Calculated properties

Formula & Functional & Remark & Result \\
\hline
the gas-phase dissociation GaH2(NiPr2)⁻ → GaH2 + NiPr2⁻ & ωB97M-V//ωB97X-D3(BJ) & not checked against measurements; the ion is at best metastable & fragmentation energy at 0 K 2.58 eV \\
gas-phase DEA reaction SiHCl₂I + e⁻ → SiHClI⁻ + Cl & ωB97M-V//ωB97X-D3(BJ) & not checked against measurements & thermochemical threshold at 0 K 1.98 eV \\